Computed values

When SiF4 adsorbed on bare TiSi2(001), Strukturbericht type C54 (molecularly adsorbed at 0.64 per nm²) is calculated with r²SCAN+rVV10 (remark: not checked against measurements; the thin slab distorts; the surface is metastable, as it has a lower form; a bond of the surface opens), the ΔE_ads (negative means binding) is -1.41 eV.

We ran HSE06 on O interstitial defect near the interface between SiO2 and the underlying Si3N4 (1.9 Å deep in the amorphous SiO2 measured from interface #1, number of Si bonds 2 for charge +2 e and 2 for charge -2 e) (remark: one site in one model; shallow levels aren't counted; includes a wider rearrangement of the stack; the defect moves or rebonds away from this site) and found that its thermodynamically stable charge state with EF at the valence band maximum of amorphous Si3N4 is 2 e and its most stable charge state when EF lies at the CBM of a-Si3N4 is -2 e.

We ran ωB97M-V//r²SCAN+rVV10 on AlCl3 on unpassivated InP(110) (molecularly adsorbed at 0.68 per nm²) (remark: the same calculation in r2SCAN+rVV10 missed its lab check) and found that its adsorption energy relative to ½ Al2Cl6 is -1.74 eV.

We ran r²SCAN on r²SCAN+rVV10 geometries on a free-standing (101) film of 12 cation layers cut from polar orthorhombic (Pca21) HfO2 (polar axis c, 1×2 cell, with 1 × (O²⁻ added on the positive face and O²⁻ taken off on the negative face) per 73 Å² cell) (remark: not checked against measurements) and found that its surface energy γ (mean of both faces) is 1.91 J/m^2, its total energy relative to the bulk m-phase (P21/c) is 423.0 meV per cation, its E(parent bulk) − E(monoclinic P21/c bulk) is 61.7 meV per cation, its surface charge-pair formation energy E_f with respect to the clean film (per pair, negative when favoured) is -2.944 eV and its vacuum-level shift on going from the negatively to the positively polarised face is 0.83 eV.

When the gas-phase reaction SnH3Et → SnH4 + C2H4 is calculated with CCSD(T)//PBE0-D3(BJ) (remark: not checked against measurements), the ΔH‡ (298 K), one step is 354.5 kJ mol⁻¹.

When an O vacancy in an Ru(0001)-electrode stack of amorphous SiO2 holding 1.1 more O per nm² (amorphous SiO2 region, 8.3 Å away from the last atomic plane of the electrode at interface 1, bonded to 2×Si, 10.5×10¹³ cm⁻²) is calculated with HSE06 (remark: one site in one model; run without spin; not checked against measurements), the E_f at the electrode's EF (O2 molecule reference) is 5.44 eV, the oxygen scavenging energy of this site, with the O ending as an interstitial in the electrode interior (negative = favorable) is 6.60 eV and the O transfer energy from this site to the nearer interface (negative = favourable) is 2.30 eV.

When interstitial H in the coincidence interface between Ta-terminated WC-type TaN(0001) and Si-terminated NiSi2(111) (solute coverage 1 atom per 0.88 nm², 7:12 coincidence cell, 10.9° rotation, TaN strained -1% and -1%) is calculated with r2SCAN (remark: not checked against measurements; an idealized interface, with no sites tried inside the TaN; the host has moments that may be an artifact; the conductor would break within itself first), the E_seg^FS, interstitial solute from bulk NiSi2 to the NiSi2 fracture surface (negative = bound) is -2.11 eV.

When the gas-phase dissociative electron attachment e⁻ + InMe2(SiH3) → InMe(SiH3)⁻ + CH3 is calculated with r²SCAN-D4//ωB97X-D3(BJ) (remark: not checked against measurements), the thermochemical threshold Eth(0 K) is 0.83 eV.

When a self-supporting film (orientation (111), thickness 1.8 nm) of Co (space group Fm-3m, #225) (9-layer slab) is calculated with r²SCAN on rescaled PBEsol geometries (remark: not checked against measurements), the E − E_bulk per atom at 0 K is 0.176 eV atom⁻¹ and the excess energy per unit nominal surface area at 0 K is 2.38 J/m^2.

We ran HSE06-D3//r²SCAN+rVV10 on GaEt3 adsorbed on Si(111), with one CH3 on each top Si atom (molecularly adsorbed at 0.87 per nm²) (remark: not checked against measurements) and found that its ΔE_ads (negative means binding) is -0.61 eV.

We ran transition-state theory on rev-vdW-DF2//r²SCAN+rVV10 on HfI4 adsorbed on a full inhibitor layer of ethanol (bound by EtOH → C2H5O* + ½ H2; 5.7 per nm²) on bare Ru(0001) (1.57 nm² cell, gas at 10 Pa) (remark: not checked against measurements; it binds more strongly between the inhibitors; rates may be too high at low temperature; with estimated vibrations) and found that its log10(θ) at adsorption-desorption equilibrium for the intact molecule, 250 °C, reactions ignored is -10.2.

We ran PBEsol on r²SCAN+rVV10 geometries on a Wulff-shaped particle of tetragonal (P42/nmc) Hf0.5Zr0.5O2 (bare, from bulk and surface energies alone) (remark: the same calculation in r2SCAN+rVV10 missed its lab check; rough under about 2 nm) and found that its equivalent sphere diameter below which it is more stable than the monoclinic (P21/c) phase (at that phase's density) is 0.88 nm.

We ran r2SCAN on F at the coincidence-site interface formed by joining Rh(111) to Ti(0001) (solute coverage 1 atom per 1.00 nm², 16:13 coincidence cell, 13.9° rotation, Ti strained 1.6% and 1.6%) (remark: this method missed its lab check; an idealized interface, with no sites tried inside the Ti; a lower structure may exist; the conductor would break within itself first) and found that its change in ideal work of separation per segregant atom, Rice-Wang thermodynamic model, segregant on the Ti fracture surface (negative if embrittling) is -2.19 eV and its change in ideal work of separation per area, solute remaining on the Ti surface is -0.35 J/m^2.

We ran RPBE on rescaled r²SCAN geometries on one N atom captured by the Ir monovacancy in IrSi (space group Pnma, #62) (N coordination: 3 Si + 1 Ir, vacancy E_f included, N ref.: NH3 with H2 evolved, Ir ref.: pure element) (remark: not checked against measurements) and found that its energy of solution ΔE_sol (ZPE not included) is 3.00 eV and its ZPE-corrected solution energy (ZPE from r2SCAN) is 2.61 eV.

We ran HSE06-D3(BJ)//r²SCAN+rVV10 on the reaction toluidine → C7H8N* + H* (by N-H scission, opening one of the surface's Si-O bonds; toluidine = p-toluidine) on amorphous SiO2 with 4.1 OH/nm² (1.45 nm² surface unit cell) (remark: r2SCAN+rVV10 missed its lab check on barriers; one patch of a glass that a learned potential made; the slab has a lower form) and found that its activation barrier relative to the adsorbed state is 1.56 eV and its transition-state level, with the zero of energy at the separated reactants is 0.28 eV.

We ran harmonic transition-state theory on RPBE//rev-vdW-DF2 on the reaction Rh(acac)(cod)* → Rh(acac)* + cod* on Rh(111) precovered with 3.8 NH per nm² (1.57 nm² cell, acac: acetylacetonate, cod: 1,5-cyclooctadiene) (remark: DFT didn't follow the whole path; may be too fast, as any rise to the separated fragments isn't counted; the reactant is unbound in this method, so this means little) and found that its log10 of the rate constant of the forward reaction in s⁻¹ at 200 °C is -8.2, its log10 of the rate constant of the forward reaction in s⁻¹ at 300 °C is -4.3 and its log10 of the rate constant of the forward reaction in s⁻¹ at 400 °C is -1.5.